Computed values

Crystal & Symmetry & Case & Method & Remark & Result \\
\hline
BaCaZn2 & No. 160 & - & HSE06 & without LO-TO splitting & ω_max(Γ) 152 cm⁻¹ \\
EuCu4P3 & No. 123 & - & PBEsol & - & stiffness matrix element C13 92.66 GPa; stiffness matrix element C33 186.5 GPa; stiffness matrix element C44 72.11 GPa; highest spin magnetic moment among all atomic sites 6.657 Bohr magnetons; Hill-averaged Poisson ratio 0.287; longitudinal sound speed in the polycrystalline material 5.298 km/s \\
SrFeSn2Ge & I4mm & - & r2SCAN & - & V/N 23.7 Å3/atom \\
BiAs2InSe2Te4 & Pm & - & r²SCAN+rVV10 & doubtful: the gap is so narrow that the bands may be inverted & effective mass of electrons 0.22 m_0 \\
Sc5P4S & No. 139 & - & PBEsol & - & stiffness matrix element C33 247.0 GPa; stiffness matrix element C44 53.97 GPa; Hill-averaged Poisson ratio 0.227; longitudinal sound speed in the polycrystalline material 7.505 km/s; polycrystalline transverse sound velocity 4.462 km/s; Debye temperature from elastic constants 562.4 K \\
Ag2Sn2SiGeSe8 & No. 5 & biaxial ε_∥ = -2%, (010) plane & HSE06 & - & theoretical energy band gap 0.00 eV \\
IrMn2Al3 & No. 123 & - & optPBE-vdW & - & magnetic moment per atom 0.59 Bohr magnetons per atom \\
C4H10N2O4 & P212121 & -1.5% biaxial strain in the (001) plane, other dimensions held & r²SCAN+D3(BJ) & - & effective mass of electrons 3.16 m_0 \\